Simulation summary

With LAK on r2SCAN geometries, we obtain for an O atom (bonded to 1 Ga and 2 Zn; 3.99 Å from the defect) at interstitial H (charge +1; as a hydroxyl; nearest metals Ga at 2.4 Å, Zn at 2.7 Å, Zn at 2.9 Å, Zn at 2.9 Å and Ga at 3.1 Å) in a-InGaZnO4 at a low density of 5.24 g/cm³ (remark: such values missed their lab check; a learned potential made the glass; the sign means little, as η is near 1) a quadrupole coupling C_Q of ¹⁷O of 3.87 MHz.
With r2SCAN+rVV10, we obtain for the reaction MgH2* → Mg vacancy + MgH2(g) at a top Mg atom (originally bonded to 5 Cl) on MgCl2 (10-14) surface (1.56 nm^2 surface supercell) (remark: not checked against measurements) a desorption energy of the etch product of 2.72 eV.
With r2SCAN ΔSCF on r2SCAN+rVV10 geometries, we obtain for an N atom (bonded to 2 C and Mo, and to Ru of the surface; one of 2 alike) of intact adsorbed Mo(NMe2)4 on Ru(0001) with one hcp-bound O atom per four top-layer Ru atoms (2×2 periodicity) (at a coverage of 0.99/nm²) (remark: not checked against measurements; partly dissociated, with a bond stretched by over 18%) a core-level N 1s binding-energy shift (relative to N bonded to 2 C and Mo in gaseous Mo(NMe2)4, after adding the adsorbate-free surface's work function) of -0.07 eV, an initial-state part of the N 1s shift (relative to N bonded to 2 C and Mo in gaseous Mo(NMe2)4, after adding the adsorbate-free surface's work function) of 2.22 eV and a final-state (screening) part of the N 1s shift (relative to N bonded to 2 C and Mo in gaseous Mo(NMe2)4, after adding the adsorbate-free surface's work function) of -2.29 eV.
Calculations on Fe on Al's site at the I1 stacking fault on (0001) in AlN in P6_3mc (charge state 0) with PBEsol on r2SCAN geometries (remark: not checked against measurements) yield a segregation energy (on the site nearest the fault plane, negative if bound) of -0.048 eV and a segregation energy (on the lowest site near the fault, negative if bound) of -0.081 eV.
With rev-vdW-DF2//r2SCAN+rVV10, we obtain for the reaction [C4H12NSi]H* + MoO2Cl2 → [C4H12NSi]MoO2Cl* + HCl at a full inhibitor layer of bis(dimethylamino)dimethylsilane (bound by SiMe2(NMe2)2 + 2 H* → SiC4H13N* + C2H7N; 2.0 per nm²) on OH-terminated a-WO3 (4.1 OH/nm²) as a model for tungsten native oxide (simulation cell cross-section 1.46 nm²) (remark: not checked against measurements; from a constrained structure, not a true saddle; one patch of a glass that a learned potential made; other bonds change too; the reference layer relaxed to a lower form) a transition-state energy (relative to the separated reactants) of 0.11 eV and an activation barrier (from the adsorbed state) of 0.83 eV.
Calculations on La2B3Br in P-6m2 (relaxed using the r2SCAN functional) with PBEsol yield a ballistic conductance per area (across the (0001) plane) of 0.186 ×10¹⁵ S/m², a ballistic conductance per area (across the (10-10) plane) of 0.197 ×10¹⁵ S/m², a ballistic conductance per area (across the (11-20) plane) of 0.195 ×10¹⁵ S/m² and a ballistic conductance per area (across the (10-11) plane) of 0.204 ×10¹⁵ S/m².
Calculations on the unimolecular decomposition of AsHBr(g) to AsBr(g) and H(g) with CCSD(T)//ωB97X-D3(BJ) (remark: not checked against measurements) yield a bond dissociation energy at 0 K of 2.73 eV.
Calculations on a vacancy on the Ga sublattice adjacent to a H interstitial in β-Ga2O3 (S = 1/2 center of charge -1 and roughly Cs symmetry, on the Ga site coordinated by 4 O at 1.84 Å on average) with DD-PBE0 on HSE06 geometries yield a net spin on all the Ga atoms of -0.02 electrons, a net spin on all the H atoms of 0.00 electrons and a net spin on all the O atoms of 1.02 electrons.
Calculations on the reaction P-O + H2 → P-H + H-O of one molecule with one P-O bond in glassy phosphosilicate network of composition Si32P4O74 with 0.125 P atoms per Si (at one 1.58 Å bond picked for a low product, with the attacked P bonded to 4 O, and the leaving O to 1 P and 1 Si at an angle of 147° to the bond, in the product) with r2SCAN+rVV10 (remark: the glass is a bond-switching model) yield a Bader charge of the attacked P of 3.49 e, a Bader charge of the leaving O of -1.46 e, a Bader charge of the molecule's attacking H of -0.49 e and a Bader charge of the transferred H of 0.66 e.
Calculations on rutile TiO2 with 2 Al for Ti and 1 O vacancy in 16 formula units (lowest arrangement found, (100) film at +2% biaxial strain, space group P1, the ideal rutile cell's axes, single domain at 0 K and fixed strain) with LDA (remark: the same calculation in r2SCAN+rVV10 missed its lab check; the rutile cell can't hold a distortion that may lower it; the cell is polar, so this may be a frozen ferroelectric's response; r2SCAN+rVV10 missed a lab check of how strain shifts anatase's soft mode; undoped rutile TiO2 comes out much too soft) yield a polarization induced by 1 MV/cm (normal to the film, in the softer sense) of 6.73 μC/cm² and an energy density stored at 1 MV/cm (normal to the film, in the softer sense) of 3.39 J/cm³.
Calculations on Ir(111) with adsorbed AlH2 with r2SCAN+rVV10//rev-vdW-DF2 (remark: the same calculation in rev-vdW-DF2 missed its lab check; a bond is so stretched that an adsorbate may be little more than its pieces) yield a formation energy (against Al(s) and H2(g)) of -2.60 eV.
Calculations on an In atom (bonded to 6 O; 3.72 Å from the defect) at interstitial H (charge -1; as a hydroxyl; nearest metals In at 2.6 Å, Zn at 2.7 Å, In at 2.7 Å, In at 2.7 Å and Zn at 2.8 Å) in indium zinc oxide (amorphous, 2 In per 1 Zn) with r2SCAN (remark: such values missed their lab check, which had only other elements; a learned potential made the glass; it may ionize in a larger cell; metals trap two of the electrons, and in HSE06 such forms are almost never as stable as charge +1) yield a quadrupole coupling C_Q of ¹¹⁵In of 261 MHz and a field-gradient asymmetry η of 0.50.